Calculated properties

Re3S2Se2Te2 [P3m1, #156] was studied in optB88-vdW (remark: doubtful: it includes the strain energy of another functional's geometry), where its formation energy per atom equals 0.03 eV per atom. MgAl2Se4 [P-42m, #111] (P-42m-type ordering) was studied in PET-OMat-S (machine-learned potential), where its volume equals 25.8 Å³ per atom. Within r2SCAN+rVV10, MoHf2Se3Te3 [P3m1, #156] (fixed MoW2Se3Te3 cell) is found to have a mean NN distance of 2.666 Å and a mean distance d_avg of the 6 nearest atoms from the Hf site of 2.659 Å. InScBi [P4/nmm, #129] was studied in r2SCAN meta-GGA (remark: doubtful), where its mean NN distance equals 3.058 Å. CoSnF6 [I4/m, #87] (opposite spins on successive (001) layers) was studied in vdW-DF-cx, where its magnetic moment equals 0.00 μ_B/atom. Within r2SCAN meta-GGA, SnTiO3 [I4/m, #87] is found to have a formation energy per atom of -2.54 eV per atom. Within DFT (PBEsol), Nb2VN3 [I4/mmm, #139] is found to have an electronic DOS in a window of about ±0.2 eV centered on the Fermi energy of 0.618 states/eV per atom, a spin polarization near E_F of 11.52 % and a largest single-site spin moment (m_max) of 0.667 μB. SrAuO2 [C2/m] was studied in WC, where its volume equals 15.6 Å³ per atom. Within HSE06 hybrid DFT, La2Ni2O7 [Fd-3m, #227] is found to have a ρ_calc of 6.417 g/cm3, a mean NN distance of 2.010 Å, a lattice parameter a of 10.16 Å and a mean distance d_avg of the 2 nearest atoms from the La site of 2.201 Å. AlPO4 [P21, #4] was studied in TPSS (remark: doubtful: it includes the strain energy of another functional's geometry), where its relative energy E_rel (reference: P6422 structure) equals -9.73 meV per atom. Cd6S5Se [R3m, #160] was studied in DFT (PBEsol), where its CBM effective mass equals 0.10 mₑ. K2LiGaF6 [Fm-3m, #225] (external pressure of 2.5 GPa) was studied in HSE06 hybrid DFT, where its theoretical electronic band gap equals 9.07 eV. Within DFT (PBEsol), NaCl3 [R-3m, #166] ([1-100] axis strained uniaxially by -1%) (remark: doubtful) is found to have a lattice parameter a of 4.341 Å and a c of 21.25 Å. Within BEEF-vdW, Zn2ScPd3 [P4/mmm, #123] (remark: without LO-TO splitting) is found to have a maximum zone-center phonon frequency (no LO-TO splitting) of 239 cm⁻¹. Ag2HgGeS2Te2 [Fmm2] was studied in PET-OMat-S (machine-learned potential), where its volume equals 28.5 Å³ per atom. Within HSE06 hybrid DFT, Pb5SnSe6 [P-3m1] (+1% uniaxial strain along [0001]) is found to have a volume of 29.1 Å³ per atom. Within vdW-DF2, V6W [R-3, #148] is found to have an electronic DOS in a window of about ±0.2 eV centered on the Fermi energy of 1.538 states/eV per atom. Within r2SCAN meta-GGA, delafossite CuGaO2 (under +1.12% shear between [1-100] and [0001]) is found to have a strain energy of 0.138 meV per atom and a shear stress σ_s of 0.346 GPa. Mg2Zn5S7 [R3m, #160] was studied in r2SCAN meta-GGA, where its bulk elastic modulus equals 72 GPa. BaLaGe2 [Cmcm, #63] was studied in HSE06 hybrid DFT (remark: doubtful: it includes the strain energy of another functional's geometry), where its formation energy per atom equals -0.78 eV per atom. C14H8O2 [P21/c, #14] was studied in r2SCAN meta-GGA (remark: doubtful), where its CBM effective mass equals 2.59 mₑ. Within r2SCAN meta-GGA, Fe10CoPd [C2/m, #12] ([010] axis strained uniaxially by +2%) is found to have an electronic DOS in a window of about ±0.4 eV centered on the Fermi energy of 0.543 states/eV per atom, a spin polarization near E_F of -53.04 %, a largest single-site spin moment (m_max) of 3.029 μB, a strain energy of 1.814 meV per atom and a σ_uniaxial (tensile > 0) of 2.292 GPa. Within HSE06 hybrid DFT, YbFe2O4 [C2/m, #12] (remark: 4f moments left out) is found to have a largest single-site spin moment (m_max) of 4.082 μB. C16H4F10N4 [P-1, #2] (external pressure of 1 GPa) was studied in r2SCAN+rVV10 (remark: doubtful), where its harmonic mean of the directional hole effective masses equals 2.280 mₑ. Within r2SCAN+D3(BJ), Hf3Zr2TiPd6 [Cmm2, #35] (remark: doubtful: it includes the strain energy of another functional's geometry) is found to have a formation energy per atom of -0.60 eV per atom. Within DFT (PBEsol), SrHfO3 [Cmcm] (-2% uniaxial strain along [100]) is found to have a harmonic mean of the directional hole effective masses of 2.333 mₑ, a strain energy of 2.212 meV per atom and a σ_uniaxial (tensile > 0) of -1.609 GPa. Within LAK, TaCu2Al [P63/mmc, #194] (remark: doubtful: it includes the strain energy of another functional's geometry) is found to have a formation energy per atom of -0.01 eV per atom. Cu3AgGa2Al2Te8 [C2, #5] was studied in HSE06 hybrid DFT, where its volume equals 28.5 Å³ per atom. Within HSE06+D3, C10H7Br2NO3S [P-1, #2] is found to have a theoretical electronic band gap of 3.71 eV. Within PBEsol+DMFT, CrPd6In [P4/mmm, #123] ([100] axis strained uniaxially by +0.5%) is found to have a largest long-lived d-shell local moment in the paramagnetic state of 4.104 μB and a largest instantaneous d-electron local moment of 4.233 μB. RbPbRhF6 [F-43m] (at 4 GPa) was studied in DFT-LDA, where its CBM effective mass equals 0.88 mₑ. AgIn3As2Te2 [P-4m2, #115] was studied in DFT-LDA, where its volume equals 29.7 Å³ per atom.